Calculated properties

| Crystal | Space group | Case | Method | Result |
|---|---|---|---|---|
| Sr2ZrO4 | Pbam, orthorhombic | Li-on-Sr substitution | r²SCAN with HSE06 band edges | unpaired electron count at charge +1 0.00; unpaired electron count at charge 0 1; unpaired electron count at charge -1 0.00 |
| C6H2PO2F5 | P21 | O vacancy, site 2a at 0.26 0.17 0.03 | r²SCAN+rVV10 with HSE06 band edges | unpaired electron count at charge +1 1; unpaired electron count at charge 0 0.00 |
| γ-tin nitride(211) | - | a half-occupied layer of Sn2N4 termination above N | DFT (r2SCAN) | occupied surface-state energy referenced to the valence band top 0.95 eV; average surface stress (f_xx + f_yy)/2 (positive in tension) 0.4 N/m |
| CdZnSi2P4 | I-4 | Nd on Cd's site, in the growth that favours it most | r²SCAN with HSE06 band edges | defect formation enthalpy with the Fermi energy at midgap 2.05 eV |
| CeAu4Si2 | Cmmm | (001) surface, ending in half a plane of CeAu2 over Au2Si2 | DFT (r2SCAN) | local magnetic moment of the topmost Ce atoms 1.04 μB |
| Rb2CuBr2Cl2(110) | Cmce, orthorhombic | a half-occupied layer of Cl termination above a half-occupied layer of Br, a half-occupied layer of Rb, a half-occupied layer of Cu, a half-occupied layer of Rb, a half-occupied layer of Br, a half-occupied layer of Cl and Cl | r²SCAN+rVV10 | surface energy γ 0.28 J/m² |
| CaFeIrSi2 | I-4m2, tetragonal | paired Fe-on-Ir and Ir-on-Fe antisites, charge: 0 | DFT (r2SCAN) | formation energy of a pair of neighbouring anti-site defects 0.17 eV |
| BaPtP(110) | P213, cubic | Ba termination above BaPtP | DFT (r2SCAN) | vertical relaxation of surface barium (negative towards the centre of the slab) -0.14 angstrom |